compound; symmetry; case; method; remark; result; measured
ScNb3Re2; Imm2; -; GGA-PBE; -; mean atomic volume 18.2 Å3/atom; -
RhAl; -; (110) slab, ~8 Å thick; LDA; -; vacuum work function 4.87 eV; -
InGaS3; Cm; -; GGA-PBEsol; doubtful: it includes the strain energy of another functional's geometry; enthalpy of formation -0.59 eV per atom; -
perovskite CsCdF3; -; neutral copper interstitial defect (Cu_i), supercell of 40 atoms; r²SCAN; -; calculated highest occupied to lowest unoccupied eigenvalue gap 0.000 eV; -
β-Si3N4; P63/m; neutral nitrogen vacancy (V_N) (site 1 of 2), 42-atom cell, Si-rich growth conditions; optB88-vdW; doubtful: it includes the strain energy of another functional's geometry; energy of formation 3.69 eV; -
Mo3InTe3; P63/m; lead on the indium site (Pb_In), 1 of 4 replaced; PET-OMat-S (machine-learned potential); -; ΔE_sub 0.45 eV; -
LiCa2Mg2B3N6; Fmmm; -; rev-vdW-DF2; doubtful: it includes the strain energy of another functional's geometry; ΔE_mix vs. Im-3m LiCa4B3N6 and Im-3m LiMg4B3N6 -16.46 meV atom⁻¹; -
Zn3O2S; Imm2; (100)-oriented surface, thickness t = 6.9 Å; MACE-MPA-0 (machine-learned potential); -; surface energy per unit area 0.52 J/m^2; -
wurtzite BeSe; -; (11-20)-oriented surface, thickness t = 3.7 Å; rSCAN; doubtful: it includes the strain energy of another functional's geometry; surface energy per unit area 0.37 J/m^2; -
WS2; P63/mmc; -; LDA; doubtful: it includes the strain energy of another functional's geometry; enthalpy of formation -1.03 eV per atom; formation enthalpy = -259.4 kJ/mol (hexagonal, 298 K)
CdHgSSe; R3m; -; GGA-PBEsol; -; mean atomic volume 26.8 Å3/atom; -
ordered Hf0.5Zr0.5O2; -; (010) slab, ~10 Å thick, indexed on the ordered crystal's axes, outermost O replaced by S; r²SCAN; -; ionization energy 7.27 eV; -
monoclinic GeP; -; freestanding sheet, 2L; r2SCAN+D3(BJ); -; "avg. NN distance rNN 2.335 Å; thickness d from the bottommost to the topmost atom 11.54 Å; average interlayer distance d 6.659 Å"; -
4H-ZnS; -; neutral zinc vacancy (V_Zn) (site 2 of 2), supercell of 32 atoms; B3LYP; doubtful: the moment doesn't fit the electron count, so bands are partly filled on this k-mesh; "calculated largest eigenvalue gap in the neighborhood of the Fermi level 2.502 eV; calculated highest occupied to lowest unoccupied eigenvalue gap 0.000 eV; cell spin magnetic moment 1 Bohr magnetons; largest on-site spin moment 0.246 Bohr magnetons"; undoped ZnS (4H, P63mc): band gap = 3.85 eV
Cu3In2AlO6; C2/m; (100)-oriented surface, thickness t = 21.1 Å; PBE+U+D3(BJ); -; ionization energy 5.71 eV; -
TiSi; Cmmm; arsenic on the silicon site (As_Si), +0.8% (010) epitaxial strain, dopant fraction 1/16; GGA-PBEsol; -; "cell parameter a 3.660 Å; length of lattice vector b 4.142 Å; c 3.816 Å; mean dopant-site bond length (CN = 12) 2.786 Å; lattice volume change on a per-atom basis 1.691 %"; -
Mo3W3CoIr; R3; -; GGA-PBE; -; mean atomic volume 15.3 Å3/atom; -
SnGeHf2O6; -; sheet; MS2; doubtful: it includes the strain energy of another functional's geometry; E_mix (reference: SnHfO3 and GeHfO3 sheets of the same type) -0.602 meV atom⁻¹; -
Re3MoS5Se3; Pm; -; PBE+D3(BJ); doubtful: the cell and its end members may not have kept one structure; ΔE_mix vs. Pm Mo4S5Se3 and Pm Re4S5Se3 20.88 meV atom⁻¹; -
ScTaC2; R-3m; neutral carbon self-interstitial (C_i), vs. pure elements, 28 atoms/cell; PW91; doubtful: it includes the strain energy of another functional's geometry; energy of formation 3.56 eV; -
LaYO3; P3m1; neutral oxygen vacancy (V_O) (3-fold site), vs. pure elements, 30 atoms/cell; GGA-PBEsol; -; energy of formation 6.47 eV; -
ferroelectric orthorhombic ZrO2; -; (100)-oriented surface, thickness t = 7.9 Å; GGA-PBE; -; ionization energy 7.29 eV; -
Li2CuAuO2; Fmmm; -; GGA-PBE; -; calculated electronic band gap 1.11 eV; -
CsVBr3; P63/mmc; neutral bromine vacancy (Vac_Br), vs. pure elements, 30 atoms/cell; GGA-PBEsol; not the ground state; energy of formation 3.35 eV; -
SnGeSi4N8; Pm; neutral N vacancy (site 2 of 8), 28-atom cell; GGA-PBE; -; calculated highest occupied to lowest unoccupied eigenvalue gap 0.000 eV; -
Mg3Ru2; P4132; (001)-oriented surface, thickness t = 7.0 Å; PET-OMAD-S (machine-learned potential); -; surface energy per unit area 1.44 J/m^2; -
Ba2PbZr2TiO9; P3m1; -; GGA-PBE; -; electron effective mass 0.99 m₀; -
Mo3CrN4; P-3m1; (10-10) surface, 12.3 Å film; LDA; doubtful; calculated electronic band gap 0.00 eV; -
NaBiSSe; R3m; (11-20) surface, 4.1 Å film; GGA-PBE; -; electron affinity (EA) 2.77 eV; -
Bi2OS2; P4/nmm; freestanding sheet, 2L; PBE+D3(BJ); -; energy of cleavage 0.71 J/m^2; -
rock-salt BaO; Fm-3m; (001) surface, 13.7 Å film; HSE06@PBE; -; ionization energy 4.27 eV; BaO (Fm-3m): ionisation energy = 5 eV (photoemission threshold)
α-HGaO2; -; -; HSE06@PBE; -; calculated electronic band gap 5.35 eV; HGaO2 (α, Pnma): optical gap = 5.27 eV (direct allowed transition, sol-gel dip-coated film on quartz, UV-VIS absorption)